Calculated properties

Task: estimate the r2SCAN+U result for SmMn(SeO$_{3}$)$_{2}$Cl (#2).
Answer: elastic constant (C24) -0.7 GPa, elastic constant (C25) 0.0 GPa, elastic constant (C26) -2.0 GPa, elastic constant (C34) -4.2 GPa, elastic constant (C35) 1.8 GPa and elastic constant (C36) 2.4 GPa

Q: What does r2SCAN give for Ag3PdSc3O8 (C2/m)?
A: The elastic constant (C11) is 198 GPa, the elastic constant (C12) is 62.1 GPa, the elastic constant (C13) is 66.9 GPa, the elastic constant (C22) is 205 GPa, the elastic constant (C23) is 67.5 GPa and the elastic constant (C33) is 255 GPa.